[DFT (r2SCAN)] tetragonal OsRuLaSi₂ (I-4m2, No. 119): DOS within ~0.2 eV of EF = 0.405 states/eV per atom, VRH shear modulus G = 83.81 GPa, Young's modulus (Voigt–Reuss–Hill average) = 207.6 GPa, elastic constant C11 = 273.4 GPa, elastic constant C12 = 120.5 GPa, elastic constant C13 = 72.43 GPa
[DFT (r2SCAN)] tetragonal In₃CuSr (I4mm, No. 107): DOS within ~0.2 eV of EF = 0.356 states/eV per atom
[DFT (r2SCAN)] tetragonal Cr₃Ti₂ (I4/mmm, No. 139): DOS within ~0.2 eV of EF = 1.386 states/eV per atom
[AM05] orthorhombic Pt₄IrCo (Cmmm, No. 65): DOS within ~0.2 eV of EF = 1.176 states/eV per atom, degree of spin polarisation around EF = -18.76 %, largest single-site spin moment (m_max) = 1.887 μ_B
[DFT (r2SCAN)] FeMnPtPd2Ni3 (Pm): DOS within ~0.2 eV of EF = 0.731 states/eV per atom, degree of spin polarisation around EF = -58.87 %, largest single-site spin moment (m_max) = 3.776 μ_B
[DFT (LDA)] rhombohedral TcF₆ (R-3, No. 148), at 4 GPa: DOS within ~0.2 eV of EF = 1.476 states/eV per atom
[DFT (r2SCAN)] hexagonal Pd₃Au₂Y₃ (P-62m, No. 189): DOS within ~0.2 eV of EF = 0.392 states/eV per atom
[vdW-DF-cx] orthorhombic Pt₆Pd₂Si (Immm, No. 71), -1.5% uniaxial strain along [010]: DOS within ~0.2 eV of EF = 1.043 states/eV per atom
[DFT (PBEsol)] orthorhombic PdPtSi (Amm2, No. 38), +1.5% uniaxial strain along [100]: DOS within ~0.2 eV of EF = 0.216 states/eV per atom, strain energy per atom = 0.787 meV atom⁻¹, tension-positive uniaxial stress = 1.056 GPa
[r²SCAN+rVV10] hexagonal HfZr₄SiN₂ (P-6m2, No. 187): DOS within ~0.2 eV of EF = 0.554 states/eV per atom
[DFT (PBEsol)] rhombohedral Al₄RhNi₂ (R-3m, No. 166), on the lattice of Ir2RhAl4: DOS within ~0.2 eV of EF = 0.270 states/eV per atom
[vdW-DF3-opt2] monoclinic ZnAu₂Ba₂ (C2/m, No. 12): DOS within ~0.2 eV of EF = 0.663 states/eV per atom
[DFT (r2SCAN)] tetragonal AlCuZr₂ (P4/mmm, No. 123): DOS within ~0.2 eV of EF = 0.572 states/eV per atom, average electron speed at the Fermi level = 3.904 10⁵ m/s, VRH shear modulus G = 47.67 GPa, Young's modulus (Voigt–Reuss–Hill average) = 125.6 GPa, elastic constant C11 = 152.5 GPa, elastic constant C12 = 82.36 GPa
[DFT (r2SCAN)] orthorhombic Al₄AgIrSc₂ (Amm2, No. 38), -1% biaxial strain in the (010) plane: DOS within ~0.2 eV of EF = 0.419 states/eV per atom, strain energy per atom = 2.199 meV atom⁻¹, average in-plane stress (tensile positive) = -1.933 GPa
[MS0] cubic HgRb₂F₆ (Fm-3m, No. 225): DOS within ~0.2 eV of EF = 0.986 states/eV per atom
[DFT (r2SCAN)] hexagonal GaZnFe₄N₂ (P-6m2, No. 187): DOS within ~0.2 eV of EF = 0.423 states/eV per atom, degree of spin polarisation around EF = -6.46 %, VRH shear modulus G = 77.84 GPa, Young's modulus (Voigt–Reuss–Hill average) = 196.5 GPa, elastic constant C11 = 258.1 GPa, elastic constant C12 = 81.57 GPa
[TM] MnTi2S4 (C2/m), at 2 GPa: DOS within ~0.2 eV of EF = 0.496 states/eV per atom, degree of spin polarisation around EF = -34.88 %, largest single-site spin moment (m_max) = 3.128 μ_B
[SG4] K2BaIrO5 (Immm), +0.5% biaxial strain in the (001) plane: DOS within ~0.2 eV of EF = 0.733 states/eV per atom, strain energy per atom = 0.434 meV atom⁻¹, average in-plane stress (tensile positive) = 1.099 GPa
[DFT (PBEsol)] Y3GaO (Pm-3m): DOS within ~0.2 eV of EF = 0.519 states/eV per atom, VRH shear modulus G = 54.54 GPa, Young's modulus (Voigt–Reuss–Hill average) = 136.9 GPa, elastic constant C11 = 178.7 GPa, elastic constant C12 = 50.55 GPa, elastic constant C44 = 48.97 GPa
[DFT (PBEsol)] tetragonal AlNi₆Mn (P4/mmm, No. 123), on the lattice of MnNi6In: DOS within ~0.2 eV of EF = 0.931 states/eV per atom, degree of spin polarisation around EF = -25.37 %, largest single-site spin moment (m_max) = 3.215 μ_B
[DFT (PBEsol)] orthorhombic Co₇Ti₂ (Fmmm, No. 69): DOS within ~0.2 eV of EF = 1.361 states/eV per atom, degree of spin polarisation around EF = -53.01 %, VRH shear modulus G = 72.41 GPa, Young's modulus (Voigt–Reuss–Hill average) = 195.1 GPa, largest single-site spin moment (m_max) = 1.311 μ_B, Poisson's ratio from the Hill-averaged bulk and shear moduli = 0.347
[DFT (r2SCAN)] tetragonal Al₃Ag₂ (I4/mmm, No. 139), on the lattice of Cu2Al3: DOS within ~0.2 eV of EF = 0.348 states/eV per atom
[DFT (PBEsol)] orthorhombic CuPd₃Co₄ (Immm, No. 71): DOS within ~0.2 eV of EF = 1.013 states/eV per atom, degree of spin polarisation around EF = -77.81 %, largest single-site spin moment (m_max) = 1.839 μ_B
[DFT (r2SCAN)] TiRhPtCu (Pmmm), at 6 GPa: DOS within ~0.2 eV of EF = 0.192 states/eV per atom, average electron speed at the Fermi level = 4.364 10⁵ m/s
[hybrid DFT (HSE06)] tetragonal Sn₂Mn₂Ba (I4/mmm, No. 139): DOS within ~0.2 eV of EF = 0.123 states/eV per atom, largest single-site spin moment (m_max) = 4.312 μ_B
[r²SCAN+SOC] tetragonal TlZn₄Cu₅ (P4/mmm, No. 123): DOS within ~0.2 eV of EF = 0.240 states/eV per atom
[MGGAC] PtAgCuAl (Pmmm), +2.25% shear strain between [010] and [100]: DOS within ~0.2 eV of EF = 0.351 states/eV per atom, average electron speed at the Fermi level = 7.565 10⁵ m/s
[DFT (r2SCAN)] eta-Sn₄Au (Ccce, No. 68), +3% uniaxial strain along [010]: DOS within ~0.2 eV of EF = 0.423 states/eV per atom, tension-positive uniaxial stress = 1.684 GPa
[LDA (VWN)] tetragonal Cu₂RhTi (I4/mmm, No. 139), +1.5% uniaxial strain along [100]: DOS within ~0.2 eV of EF = 0.423 states/eV per atom, average electron speed at the Fermi level = 3.775 10⁵ m/s
[DFT (PBEsol)] rhombohedral Ge₃Si₆C (R3m, No. 160), +2% biaxial strain in the (0001) plane, other dimensions held: DOS within ~0.2 eV of EF = 0.075 states/eV per atom, strain energy per atom = 9.388 meV atom⁻¹, average in-plane stress (tensile positive) = 3.970 GPa
[SOGGA] rhombohedral Ge₇Si₂C (R3m, No. 160): DOS within ~0.2 eV of EF = 0.108 states/eV per atom
[hybrid DFT (HSE06)] cubic PbSe₂ (Fm-3m, No. 225): DOS within ~0.2 eV of EF = 1.117 states/eV per atom, average electron speed at the Fermi level = 4.550 10⁵ m/s